compound	symmetry	theory	result
BaSi7N10	Pc	DFT-r2SCAN	C11 320 GPa; C12 136 GPa; C13 87.3 GPa; C22 323 GPa; C23 75.9 GPa; C33 357 GPa
barium calcium carbonate (BaCa(CO3)2)	P21/m	DFT-r2SCAN	C11 131 GPa; C12 31.7 GPa; C13 35.8 GPa; C22 147 GPa; C23 55.8 GPa; C33 74.2 GPa
Ba2Mn2Bi2O	P63/mmc	r²SCAN+rVV10	C11 81.0 GPa; C12 35.9 GPa; C13 26.1 GPa; C33 68.0 GPa; C44 34.6 GPa
C22H24Eu2O16	P-1	r²SCAN+rVV10	C45 0.2 GPa; C46 -1.8 GPa; C56 -0.8 GPa
C11H9N3O4	P21/m	r²SCAN+rVV10	C46 -0.3 GPa
SrPtP2O7	Imma	DFT-r2SCAN	C11 79.6 GPa; C12 50.7 GPa; C13 41.8 GPa; C22 126 GPa; C23 60.3 GPa; C33 178 GPa
Hf4CN2	C2/m	DFT-r2SCAN	C46 -8.2 GPa
NbSe3	P21/m	r²SCAN+rVV10	C11 56.7 GPa; C12 18.6 GPa; C13 25.8 GPa; C22 162 GPa; C23 23.1 GPa; C33 92.6 GPa